Calculated properties

formula  space group  system  theory  remark  result
Co2Si  Pnma, No. 62  randomly distributed Si_Co substitutional defects, starting from ferromagnetic order, with defects on 9% of cobalt positions, or 6.2 out of 100 sites in the crystal  DFT-PBEsol  -  minimum interatomic distance r_min for Si-Si pairs 2.34 Å; d_min(Si–Co) 2.17 Å; minimum interatomic distance r_min for Co-Co pairs 2.39 Å
AlIr  Pm-3m, No. 221  randomly distributed Si_Al substitutional defects, 12% of Al sites, equivalent to 6.1 per 100 total lattice sites  DFT-PBEsol  a cell changed shape, which a film might not allow  minimum interatomic distance r_min for Si-Si pairs 2.99 Å; d_min(Si–Al) 2.87 Å; d_min(Si–Ir) 2.47 Å; minimum interatomic distance r_min for Al-Al pairs 2.79 Å; d_min(Al–Ir) 2.51 Å; minimum interatomic distance r_min for Ir-Ir pairs 2.80 Å